First-principles data

When the reaction Si-N + HBr → Si-Br + H-N of one molecule with one Si-N bond in Si4O5N2 with an amorphous structure (at one 1.75 Å bond picked for a low product, with the attacked Si bonded to 2 O and 2 N, and the leaving N to 3 Si at angles of 88° and 137° to the bond, before the molecule comes) is calculated with r2SCAN+rVV10 (remark: a learned potential made the glass), the attacked-Si Bader charge is 3.18 e and the QTAIM charge of the leaving N atom is -2.32 e.
We ran r2SCAN+rVV10 on the reaction Si-N + H2S → Si-SH + H-N of one molecule with one Si-N bond in amorphous SiOCN with 11% H (modelled as Si40O40N18C10H14) (at one 1.74 Å bond picked for a low transition state, with the attacked Si bonded to 1 O, 1 N and 2 C, and the leaving N to 1 H and 2 Si at angles of 113° and 121° to the bond, in the product) (remark: the glass is a bond-switching model; the attacked bond doesn't fully break) and found that its attacked-Si Bader charge is 2.87 e, its QTAIM charge of the leaving N atom is -1.72 e, its Bader effective charge of the S atom originating from the molecule is -0.59 e and its q_Bader(transferred H) is 0.48 e.
We ran r2SCAN+rVV10 on the reaction Si-O + HCl → Si-Cl + H-O of one molecule with one Si-O bond in densified non-crystalline SiO2 (at one 1.62 Å bond picked as typical, with the attacked Si bonded to 4 O, and the leaving O to 2 Si at an angle of 137° to the bond, at the transition state) (remark: the glass is a bond-switching model; the highest of 2 saddles) and found that its attacked-Si Bader charge is 3.21 e, its QTAIM charge of the leaving O atom is -1.51 e, its Bader effective charge of the Cl atom originating from the molecule is -0.74 e and its q_Bader(transferred H) is 0.67 e.